DFT results

compound; symmetry; case; theory; result
Co2PtSi6; P-3m1, #164; -; r²SCAN; "density ρ 6.553 g/cm3; average nearest-neighbour interatomic distance 2.288 angstrom; unit-cell parameter a 3.799 angstrom; cell parameter along the c axis 9.760 angstrom; avg. NN distance at the Pt site (8 neighbors) 2.489 angstrom"
CN2Ti3; Immm, #71; -; MACE-MPA-0 (machine-learned potential); "GH 206.0 GPa; E_Hill 498.1 GPa; isotropic Poisson ratio (VRH) 0.209; longitudinal sound velocity vl (polycrystalline) 10.32 km/s; vt (polycrystal) 6.263 km/s; elastic Debye temperature θD 966.9 K"
NiAs-type nickel(II) sulfide; -; under +3.6% shear between [11-20] and [1-100]; CHGNet 0.3.0 (machine-learned potential); "E_strain -1.284 meV per atom; shearing stress -0.353 GPa"
CGeSiSn; Pmm2, #25; -; optB88-vdW; ΔEf 0.50 eV per atom